Computed values

With PBEsol+D3(BJ), we obtain for SrPbSO6 (P312, No. 149) an electron band mass of 0.43 mₑ. Calculations on NbVP (P-62m, No. 189) with LDA (remark: doubtful: it includes the strain energy of another functional's geometry) yield a heat of formation of -0.98 eV/atom. With HSE06, we obtain for Ba3PCl3 (Pm-3m, No. 221) a computed Eg (direct) of 1.651 eV. With HISS, we obtain for Si6GeCSn4 (C2, No. 5) (-1.2% (001) biaxial strain) a strain energy of 3.282 meV atom⁻¹ and a mean in-plane stress σ∥ (positive = tensile) of -1.985 GPa. With PET-OMat-S (machine-learned potential), we obtain for Pb3Ge2S2Se3 (R3m, No. 160) a C11 of 67.85 GPa, a C12 of 25.32 GPa, a C13 of 23.07 GPa, a C33 of 36.24 GPa and a C44 of -19.82 GPa. With GGA-PBEsol, we obtain for Sc2TiInN (P4/mmm, No. 123) a D(E) averaged from about 0.4 eV below to about 0.4 eV above EF of 0.683 states/eV per atom. Calculations on TaRh2Al3 (P4/mmm, No. 123) with PET-MAD-S 1.6 (machine-learned potential) yield a heat of formation of -0.85 eV/atom. With PET-MAD-S 1.6 (machine-learned potential), we obtain for Mg2RhAl2In (C2/m) a Hill shear modulus of 49.67 GPa, an E_Hill of 124.5 GPa, an ω_max(Γ) of the simulation cell of 413.9 1/cm, a Poisson's ratio (Hill) of 0.253, a speed of sound (longitudinal, polycrystalline) of 5.532 km/s and an isotropic aggregate VS of 3.181 km/s. Calculations on EuIr3B2 (P6/mmm) with LDA (VWN) yield a computed band gap of 0.00 eV. With LDA, we obtain for MgZn4O5 (R-3m) a heat of formation of -2.04 eV/atom. Calculations on C54 TiSi2 (Fddd) with HSE06 (remark: without LO-TO splitting) yield a maximum zone-center phonon frequency (no LO-TO splitting) of 441 1/cm. Calculations on Sr2LuAsO6 (C2/m, No. 12) with r²SCAN yield a computed band gap of 4.47 eV. Calculations on K4AuBr2Cl (P2/m) with revTPSS yield a V/N of 36.6 Å3/atom. With r²SCAN, we obtain for Sr3AsBr3 (Pm-3m, No. 221) (remark: without LO-TO splitting) a maximum zone-center phonon frequency (no LO-TO splitting) of 150 1/cm. With r²SCAN, we obtain for TaNb2AlB8 (P6/mmm, No. 191) a phonon-limited basal-plane resistivity at 300 K of 13.05 micro-ohm cm, a phonon resistivity ρph parallel to c at T = 300 K of 21.84 micro-ohm cm, a dimensionless electron–phonon coupling λel-ph of 0.537 and an electronic mean free path at T = 300 K of 8.226 nm. Calculations on TiIr2 (Cmmm, No. 65) with HSE06 (remark: without LO-TO splitting) yield a maximum zone-center phonon frequency (no LO-TO splitting) of 322 1/cm. With PET-OMat-S (machine-learned potential), we obtain for Zr2V3Mn (R-3m, No. 166) a V/N of 16.0 Å3/atom. With GGA-PBEsol, we obtain for K2PtS2 (Immm, No. 71) (remark: without LO-TO splitting) a maximum zone-center phonon frequency (no LO-TO splitting) of 353 1/cm. Calculations on InGa2AlP4 (P3m1, No. 156) with r²SCAN (remark: without LO-TO splitting) yield a maximum zone-center phonon frequency (no LO-TO splitting) of 449 1/cm. With LDA, we obtain for AgCuHgGeTe4 (I-4, No. 82) a V/N of 29.2 Å3/atom. With PET-OMAD-S (machine-learned potential), we obtain for B4CO4 (I-4) (at 10 GPa) a V/N of 6.4 Å3/atom. Calculations on AlGaPBi (Cc, No. 9) with mBEEF (remark: doubtful: it includes the strain energy of another functional's geometry) yield a heat of formation of -0.24 eV/atom. Calculations on Al2NP (P3m1, No. 156) with r²SCANh yield a computed band gap of 0.49 eV. With GGA-PBEsol, we obtain for Na2TlInF6 (R3) (+1.5% shear strain between [0001] and [11-20]) a lowest optical-branch frequency at the BZ center (negative for an imaginary mode) of 51.30 1/cm, an average high-frequency dielectric constant of 2.483 and a polarization-averaged long-wavelength refractive index of 1.576.